First-principles data

surface step CH2C(CH2)CHO* + O* → CH2C(CH2)CO* + OH* on the (10-11) face of ruthenium by r2SCAN+rVV10//rev-vdW-DF2 (remark: not checked against measurements) → reaction energy (each species adsorbed separately) 0.38 eV
surface step NH3* + F* → NH2* + HF* on the (111) face of molybdenum by r2SCAN+rVV10//rev-vdW-DF2 (remark: not checked against measurements) → reaction energy (each species adsorbed separately) 0.79 eV